Calculated properties

At the vdW-DF2 level, Cu(100) with adsorbed NF3 and no other surface species or termination layer (coverage 0.99 per nm², reacted: split into NF (on Cu) and 2 × F (on Cu), 2 F-N bonds opened) (remark: the same calculation in r2SCAN+rVV10 missed its lab check; other products may be lower) shows a reactive adsorption energy from the gas (negative if exothermic) of -5.09 eV. According to HSE06-D3//r2SCAN+rVV10, acetic acid adsorbed on amorphous Si3N4 with 4.3 F and 4.3 NH per nm² (coverage 0.86 per nm², reacted: split into C2H3O2 (on Si) and H (on N), 1 O-H bond opened) (remark: not checked against measurements; one small patch, and a learned potential made the glass; the surface is metastable, as it has a lower form; other products may be lower) has a reactive adsorption energy from the gas (negative if exothermic) of -0.96 eV.